| Crystal | Symmetry | Case | Method | Net magnetic moment [μB per atom] | observed |
|---|---|---|---|---|---|
| CrWN2 | P-6m2 | -1% biaxial strain in the (0001) plane | revPBE | 0.3 | - |
| MnBi | P6$_3$/mmc, #194 | spins ferromagnetic | GGA-PBE | 1.7 | MnBi (NiAs type, low-temperature phase, P63/mmc): saturation moment per atom 1.92 μB |